formula; space group; theory; share of the positive part of the expansion at 300 K that modes with a negative Grüneisen parameter cancel, by r2SCAN+U [%]; mean linear thermal expansion at 300 K in the full quasi-harmonic approximation by r2SCAN+U [10⁻⁶/K]
orthorhombic SrMn2O3; Cmc21, orthorhombic; r2SCAN+U; 36; 4.0